GGA-PBEsol predicts that a neutral Ir-on-Zn antisite in CaHfIrZn (F-43m) (32-atom cell) has a density of states within about 0.4 eV of the Fermi level of 0.541 states/eV per atom.

r²SCAN gives Sc2GaInN4 (P3m1, trigonal) a lattice constant a of 3.463 Å and a lattice constant c of 10.71 Å.

GGA-PBEsol predicts that V2Nb4C3N3 (C2/m, monoclinic) has a lattice constant a of 10.12 Å, a lattice constant b of 3.075 Å, a lattice constant c of 8.660 Å, a density of 7.538 g/cm³, a mean distance to the nearest neighbour of 2.104 Å and a β of the conventional cell of 115.6 °.

r2SCAN+D3(BJ) predicts that a freestanding sheet of ordered WS0.5Se1.5 (C2/m, monoclinic) (1 layer) has a mean distance to the nearest neighbour of 2.468 Å, a height between the outermost atoms of 3.384 Å, a lattice constant a of 3.269 Å and a lattice constant b of 5.658 Å.